Simulation summary

ordered Ge$_{0.75}$Si$_{0.25}$ (space group #156), neutral Ge vacancy defect (Vac$_{\mathrm{Ge}}$) (site 9 of 9), supercell size: 36 atoms, chemical potential limit: Si-rich by r2SCAN+rVV10 (remark: doubtful: it includes the strain energy of another functional's geometry) -> defect formation enthalpy ΔH$_f$ 3.22 eV
W$_2$CSi (space group #194), neutral C self-interstitial (C$_{\mathrm{i}}$), 32-atom supercell, referenced to the pure elements by SevenNet-0 (machine-learned potential) (remark: doubtful: it relaxed to a cell whose proportions differ from the given one's by over 8%) -> defect formation enthalpy ΔH$_f$ 1.48 eV
CuAu-ordered Ga2PAs (space group P-4m2), neutral H interstitial, under +1% of biaxial strain in the (001) plane, 32-atom cell, from the pure elements by MACE-MPA-0+D3(BJ) (machine-learned potential) -> defect formation enthalpy ΔH$_f$ 0.90 eV
tetragonal scheelite BiVO4 (space group I41/a), neutral Bi-on-V antisite, 24-atom cell, from the pure elements by MS2 (remark: doubtful: it includes the strain energy of another functional's geometry) -> defect formation enthalpy ΔH$_f$ 6.58 eV
Hf$_2$CN (space group #166), neutral Hf vacancy defect (Vac$_{\mathrm{Hf}}$), 52-atom supercell, referenced to the pure elements by MACE-MPA-0 (machine-learned potential) -> defect formation enthalpy ΔH$_f$ 4.84 eV
Lu4AlNbO10 (space group Cc), neutral O vacancy (site 4 of 10), 32-atom cell, from the pure elements by PBEsol (remark: doubtful: it includes the strain energy of another functional's geometry) -> defect formation enthalpy ΔH$_f$ 6.17 eV
Nb$_2$W$_3$ (space group #139), neutral W antisite on the Nb site (W$_{\mathrm{Nb}}$), supercell size: 25 atoms, chemical potential limit: W-rich by rev-vdW-DF2 (remark: doubtful: it includes the strain energy of another functional's geometry) -> defect formation enthalpy ΔH$_f$ -0.15 eV
silicon monophosphide, neutral P vacancy defect (Vac$_{\mathrm{P}}$) (site 2 of 3) in a sheet, supercell size: 36 atoms, chemical potential limit: Si-rich by PBE+D3(BJ) (remark: doubtful: it includes the strain energy of another functional's geometry) -> defect formation enthalpy ΔH$_f$ 2.37 eV
ordered Sc$_{0.75}$In$_{0.25}$N (space group #123), neutral Sc vacancy defect (Vac$_{\mathrm{Sc}}$) (site 2 of 2), 32-atom supercell, referenced to the pure elements by PBE (remark: doubtful: it includes the strain energy of another functional's geometry) -> defect formation enthalpy ΔH$_f$ 9.05 eV
Ga$_5$AlAs$_6$ (space group #156), neutral As antisite on the Ga site (As$_{\mathrm{Ga}}$) (site 5 of 5), 36-atom supercell, referenced to the pure elements by PET-OMat-S (machine-learned potential) -> defect formation enthalpy ΔH$_f$ 1.85 eV
CdHgZn$_4$Te$_6$ (space group #156), neutral Zn antisite on the Te site (Zn$_{\mathrm{Te}}$) (site 5 of 6), 36-atom supercell, referenced to the pure elements by rev-vdW-DF2 (remark: doubtful: it includes the strain energy of another functional's geometry) -> defect formation enthalpy ΔH$_f$ 2.03 eV
ordered Hf$_{1.5}$Zr$_{0.5}$Mo$_{0.5}$W$_{0.5}$N$_3$ (space group #146), neutral Mo vacancy defect (Vac$_{\mathrm{Mo}}$), 48-atom supercell, referenced to the pure elements by PET-OMat-S (machine-learned potential) (remark: doubtful: the cell's symmetry or starting geometry may have kept it from a lower structure) -> defect formation enthalpy ΔH$_f$ -0.27 eV